We ran r2SCAN on Co3RuNi4Si4 in P-1 (-1% biaxial strain in the (100) plane) and found that its a-axis length is 6.303 Å, its unit-cell edge length b is 6.222 Å, its cell length c is 7.792 Å, its mass per unit volume is 8.026 g/cm^3, its average distance from each atom to its closest neighbor is 2.279 Å and its minimum first-shell coordination distance d_min of Si is 2.240 Å.